Simulation summary

added nitrogen atom in amorphous Ir45Ta55, single model cell, deepest site, distances to Ta of 2.16, 2.16, 2.18, 2.20, 2.21, 2.22 Å, excluding zero-point vibrations; RPBE on rescaled r2SCAN geometries (remark: not checked against measurements; a learned potential made the glass); absorption energy per atom at the most stable site relative to N2 gas: -2.31 eV
added nitrogen atom in amorphous Ru80P20, single supercell, most stable site, Ru neighbour distances 1.94, 1.95, 1.97, 2.05, 2.17 Å, ZPE-uncorrected; DFT (r2SCAN) (remark: not checked against measurements; a learned potential made the glass); absorption energy per atom at the most stable site relative to N2 gas: 0.62 eV